Calculated properties

When Pt3NiGeSi3 [Pm] is calculated with MACE-MPA-0 (machine-learned potential), the VRH shear modulus G is 64.23 GPa and the E_VRH is 171.3 GPa.

We ran LDA on Al1 Ga1 P1 Sb1 [Pmm2] and found that its VRH shear modulus G is 38.85 GPa and its E_VRH is 98.58 GPa.